Q: What does HISS give for Li2PtSn [F-43m]?
A: The theoretical band gap is 0.0 eV.

Task: estimate the BLYP+U result for sodium gadolinium selenide (NaGdSe2) [R-3m] ((0001) biaxial strain, ε = -2.4%).
Answer: largest spin moment on one atom 6.866 μB

Q: What does DFT-r2SCAN give for FrK4Br5 [Immm]?
A: The lattice constant a is 4.757 Å, the lattice constant b is 6.896 Å, the lattice constant c is 24.14 Å, the density is 3.267 g/cm³, the mean distance to the nearest neighbour is 3.313 Å and the shortest distance from Fr to its first shell of neighbours is 3.448 Å.

Q: What does DFT (LDA) give for ordered GeS0.5Se1.5 [P-1] (remark: doubtful: it includes the strain energy of another functional's geometry)?
A: The formation energy is -0.2 eV per atom.

Task: estimate the vdW-DF3-opt1 result for the Ba-Sr-Pd-Ga compound BaSrPdGa [R3m].
Answer: density of states within about 0.2 eV of the Fermi level 1.005 states/eV per atom and mean Fermi velocity 3.117 10⁵ m/s

Task: estimate the DFT-r2SCAN result for AsBaBiO6Sr [R3].
Answer: volume 14 Å³ per atom

Q: What does PET-OMAD-S+D3(BJ) (machine-learned potential) give for Se2Te [C2] ((010) biaxial strain, ε = -1.5%) (remark: doubtful: it relaxed to a cell whose proportions differ from the given one's by over 8%)?
A: The energy relative to the unstrained cell is -10.60 meV/atom and the mean in-plane stress, positive in tension is -0.709 GPa.

Task: estimate the DFT-PBEsol result for the Pt-Cu-Sn compound PtCu2Sn2 [P-6m2] (remark: without LO-TO splitting).
Answer: highest zone-center phonon 218 cm⁻¹

Q: What does DFT-r2SCAN give for Cl4Cs2F2Mn [I4/mmm] (remark: doubtful)?
A: The hole mass (harmonic mean over directions) is 1.562 m_e.

Task: estimate the DFT-HSE06 result for VSe [P63/mmc] (+1% uniaxial strain along [0001]) (remark: not the ground state).
Answer: magnetic moment 1.5 μB per atom

Q: What does r²SCAN+rVV10 give for the Pd-Ni-Ga compound PdNi2Ga [P4/mmm] (keeping the PdNi2Al lattice)?
A: The density of states within about 0.2 eV of the Fermi level is 0.599 states/eV per atom, the mean Fermi velocity is 3.186 10⁵ m/s, the spin polarisation near the Fermi level is -64.73 % and the largest spin moment on one atom is 0.471 μB.

Q: What does WC give for the Y-Cu-Au compound Y2CuAu [Fm-3m]?
A: The density of states within about 0.2 eV of the Fermi level is 0.567 states/eV per atom and the mean Fermi velocity is 4.372 10⁵ m/s.

Q: What does DFT (LDA) give for γ′-gallium monoselenide [R-3m]?
A: The theoretical smallest direct gap is 0.636 eV.
In the lab, GaSe (mixed γ-ε) shows a smallest direct gap of 2.13 eV (single crystal, 1.5 K, at zone centre, mixed γ-ε stacking, exciton series fit).

Task: estimate the DFT-HSE06 result for W2N [P63/mmc] (-0.8% biaxial strain in the (0001) plane).
Answer: density of states within about 0.2 eV of the Fermi level 0.388 states/eV per atom, energy relative to the unstrained cell 3.917 meV/atom and mean in-plane stress, positive in tension -6.804 GPa

Q: What does DFT-HSE06 give for platinum titanium gallium germanide (Pt4TiGa3Ge4) [P-43m]?
A: The volume is 18 Å³ per atom.

Task: estimate the MACE-MPA-0 (machine-learned potential) result for yttrium palladium germanide (Y2Pd2Ge) [Immm].
Answer: volume 21 Å³ per atom